1. Mn in place of Ti paired with a vacancy of O at the head-to-tail 90° domain wall on (101) in tetragonal PbTiO3, charge 0, defect at (0.5, 0.5, 0.5) and (0.5, 0.5, 1) of the non-polar parent's cell, one defect per 89 Å² of wall: LDA on r2SCAN+rVV10 geometries (remark: not checked against measurements; one structure has almost no gap) defect-to-DW binding energy (positive means attraction) 0.084 eV, absolute value of the defect energy difference between the two domains 0.817 eV
2. N in place of O at the 180° domain wall on (010) in polar orthorhombic (Pca21) HfO2, with the tetragonal pattern reversed and the polar layers in register, which is locally Pbca, at -2% biaxial strain across the polar axis, charge -1, defect at (0.25, 0.75, 0.25) of the non-polar parent's cell, 3-fold O site, one defect per 52 Å² of wall: r2SCAN on r2SCAN+rVV10 geometries (remark: not checked against measurements; uncorrected for its images' field, which can attract the wall) defect-to-DW binding energy (positive means attraction) 0.037 eV, absolute value of the defect energy difference between the two domains 0.001 eV